First-principles data

When the gas-phase reaction PdBr → Pd + Br is calculated with ωB97M-V//PBE0-D3(BJ) (remark: not checked against measurements), the enthalpy of bond dissociation at 298 K is 219.3 kJ/mol, the reaction free energy at 298 K and 1 bar is 195 kJ/mol, the reaction free energy at 500 K and 1 bar is 179 kJ/mol and the reaction free energy at 700 K and 1 bar is 162 kJ/mol.

We ran PBE0-D3(BJ) on the gas-phase reaction Si(SiMe3)4 → Si(SiMe3)3 + SiMe3 and found that its enthalpy of bond dissociation at 298 K is 316.0 kJ/mol and its ΔS(298 K, 1 bar) for the reaction is 224 J/(mol K).

We ran ωB97M-V//PBE0-D3(BJ) on the gas-phase reaction GaH2I → GaH2 + I (remark: not checked against measurements) and found that its enthalpy of bond dissociation at 298 K is 306.4 kJ/mol, its reaction free energy at 298 K and 1 bar is 270 kJ/mol, its reaction free energy at 500 K and 1 bar is 245 kJ/mol and its reaction free energy at 700 K and 1 bar is 221 kJ/mol.

We ran CCSD(T)//PBE0-D3(BJ) on the gas-phase reaction WF5(OMe) → WF5 + OMe (remark: not checked against measurements) and found that its enthalpy of bond dissociation at 298 K is 389.3 kJ/mol.